Calculated properties

CdZnGe2Bi4 (I-4), (001)-plane biaxial strain: -4.5% | MACE-MPA-0 (machine-learned potential) | E(ε) − E(0) 11.32 meV per atom | mean in-plane stress (negative in compression) -1.171 GPa
CaPtSiGe2 (I4mm), (110)-plane biaxial strain: +1.2% | HSE06 | lowest zone-center optical phonon frequency (negative if imaginary) 103.0 cm⁻¹
SrCa3Cu2 (P4mm) | PET-MAD-S 1.6 (machine-learned potential) | Voigt–Reuss–Hill shear modulus 16.44 GPa | aggregate Young's modulus Y (VRH) 40.98 GPa | second-order elastic constant C11 60.01 GPa | second-order elastic constant C12 11.25 GPa | second-order elastic constant C13 10.53 GPa | second-order elastic constant C33 57.56 GPa
Cd2SiS4 (I-42m), +3% uniaxial strain along [100] | r2SCAN (remark: without LO-TO splitting) | highest optical phonon frequency at Γ 530 cm⁻¹